First-principles data

r2SCAN predicts that AgGa2As2 (space group Cmmm, orthorhombic) has a density of 6.768 g/cm^3, a mean distance to the closest neighbouring atom of 2.672 angstrom, a unit-cell parameter a of 3.790 angstrom, a length of lattice vector b of 19.00 angstrom, a c lattice constant of 2.707 angstrom and an average nearest-neighbor distance at the 6-coordinate Ag site of 2.704 angstrom.